Calculated properties

a calculation of masses (PBEsol's bands fitted to HSE06's, with spin-orbit coupling) run on alpha-sodium metathioantimonite, carriers: both finished: least vertical distance from the electrons' band to the next, near its edge, in HSE06 = 0.00 eV, mean hole mass in HSE06 = 0.38 mₑ, hole mass in HSE06, in the lightest direction = 0.26 mₑ, hole mass in HSE06, in the heaviest direction = 0.85 mₑ, density-of-states mass of the holes in HSE06 = 0.40 mₑ, assured density-of-states mass of the holes in HSE06 = 0.40 mₑ